Task: estimate the MACE-MPA-0+D3(BJ) (machine-learned potential) result for GeBiTe2Se in C2.
Answer: compression modulus 29 GPa